Computed values

DFT (r2SCAN) gives V5O6 (space group P3112) a magnetic moment of 0.0 μB/atom. DFT (r2SCAN) predicts that HfTa2 (space group C2/m) has a magnetic moment of 0.0 μB/atom. r2SCAN+rVV10 gives Dy2H2N (space group P-3m1) a bulk modulus of 128 GPa. r2SCAN+rVV10 predicts that Hg9Cd9Zn2Te4S16 (space group P-4) has a density of 6.30 g/cm³, an energy above competing phases of 36 meV/atom and a cohesive energy of 2.54 eV/atom. DFT (r2SCAN) predicts that the (100) surface of MgN18Nb35 (space group Cm) has a surface energy of 3.0 J/m2. r2SCAN+rVV10 gives the (112) surface of Au2ReTa2 (space group I4/mmm) a surface energy of 2.3 J/m2. DFT-PBEsol gives PdTeZr (space group P4/nmm) a bulk modulus of 114 GPa. DFT (r2SCAN) predicts that the (210) surface of AsHfO5Tl (space group Pna21) has a surface energy of 1.0 J/m2. DFT (r2SCAN) gives Ba2C3Hf2In3O2Sc7 (space group P4mm) a shear modulus of 41 GPa and a Young's modulus of 101 GPa. DFT (r2SCAN) gives Al2FeNi4Ti (space group P4/mmm) a bulk modulus of 180 GPa. DFT (r2SCAN) predicts that KSr2Ni2Ir4Si4As2 (space group I4/mmm) has a volume of 19 Å³/atom. DFT-PBEsol gives AcRhSi3 (space group I4mm) a density of 7.46 g/cm³ and a states at Fermi level of 0.38 per eV per atom. r2SCAN+U+rVV10 predicts that a neutral oxygen vacancy in cobalt(II) aluminate spinel (O-rich regime) has a formation energy of 6.7 eV. Measurements on SnSe2 (P-3m1) find a formation enthalpy of -124.7 kJ/mol (298 K). r2SCAN+rVV10 gives SnSe2 (space group I41/acd) a formation energy of -0.4 eV/atom. DFT (r2SCAN) gives the (110) surface of HfInIr2 (space group I4/mmm) a work function of 4.1 eV. DFT (r2SCAN) gives the (001) surface of Zr2OsIrSb2 (space group P-4m2) a surface energy of 1.6 J/m2. DFT (r2SCAN) gives As3NSn2Zn2 (space group C2) a density of 5.81 g/cm³, an energy above competing phases of 92 meV/atom and a cohesive energy of 2.98 eV/atom. r2SCAN+rVV10 predicts that Li3SiTe3 (space group P-31m) has a volume of 28 Å³/atom. DFT (r2SCAN) predicts that GeMgO12S3 (space group R3c) has a magnetic moment of 0.0 μB/atom. DFT (r2SCAN) predicts that the (102) surface of calcium metaborate (CaB2O4) (space group Pbcn) has a surface energy of 0.6 J/m2. r2SCAN+rVV10 predicts that Sr5Ta6O20 (space group Cm) has a volume of 14 Å³/atom. r2SCAN+rVV10 predicts that the (10-13) surface of HNOW (space group P3m1) (remark: may be polar) has a surface energy of 1.9 J/m2. DFT (r2SCAN) gives IrSi2 (space group P4/mbm) a volume of 15 Å³/atom. DFT (r2SCAN) gives IrRh5Se8 (space group P2) a formation energy of -0.5 eV/atom. DFT (r2SCAN) predicts that the (001) surface of As8Fe8NaSr3 (space group C2/m) has a surface energy of 0.7 J/m2. hybrid DFT (HSE06) gives dilithium metasilicate (Li2SiO3) (space group Cmc21) a magnetic moment of 0.0 μB/atom. DFT (r2SCAN) predicts that Al4Mo2O9 (space group P-3c1) has a shear modulus of 133 GPa and a Young's modulus of 337 GPa. hybrid DFT (HSE06) predicts that RbCuThSeS2 (space group Cmcm) has a formation energy of -1.6 eV/atom. r2SCAN+rVV10 gives As9MgMnSb3Sn6Zn4 (space group P1) a density of 5.35 g/cm³, an energy above competing phases of 47 meV/atom and a cohesive energy of 3.05 eV/atom. DFT (r2SCAN) predicts that BeO2Zn (space group I-42d) has a bulk modulus of 183 GPa. DFT (r2SCAN) gives the (113) surface of In2Pd9Ta (space group P4/mmm) a work function of 4.7 eV. the study of a defect (r2SCAN, against HSE06's band edges) predicts that an interstitial hydrogen atom in Be2HgTe3 (space group I-4m2) has a defect's formation energy in mid-gap, under the growth that favours it of 1.41 eV.